First-principles data

formula, system, theory, remark, overall reaction energy (isolated reactants to isolated products) [eV], relative energy of the adsorbed product state (separated reactants = 0) [eV]
(0001) surface of β-Si3N4 terminated by NH2 (6.0 nm⁻²) and NH (6.0 nm⁻²), "etch step (*N)2SiF2 + HF(g) + MeOH(g) → (*N)SiF3 + *NH + CH3OH(g) (HF breaking the Si-N back bond, with MeOH as the proton's relay; once the site has reacted with 1 HF; the site also has a dative bond to *NH2), supercell cross-section 1.50 nm²", rev-vdW-DF2//r2SCAN+rVV10, not checked against measurements, -0.51, -0.99